* KO3PdSm in C2/m, monoclinic, for T = 300 K: r2SCAN lattice thermal conductivity (κl) along [100] 5.3 W/m·K, LTC along the b-axis 5.2 W/m·K, LTC along the c-axis 1.7 W/m·K
* B2Ir2Sr in Fddd, orthorhombic, p-type carriers: r2SCAN + SOC (remark: The undoped crystal's own electrons and holes change the coefficient by 10 μV/K or more up to 10²¹ per cm³ at 300 K, up to 10²¹ at 600 K and up to 10²¹ at 900 K, and the second set's often at heavier doping and lower temperature too. Those values hang on the overlap, and on giving electrons and holes the same relaxation time. r2SCAN can close a real gap. HSE06 gives these bands no gap) absolute Seebeck coefficient S(T = 900 K) at doping level N = 1e+18 cm⁻³ 33 μV/K, absolute Seebeck coefficient S(T = 900 K) at doping level N = 1e+19 cm⁻³ 33 μV/K, absolute Seebeck coefficient S(T = 900 K) at doping level N = 1e+20 cm⁻³ 35 μV/K, absolute Seebeck coefficient S(T = 900 K) at doping level N = 1e+21 cm⁻³ 40 μV/K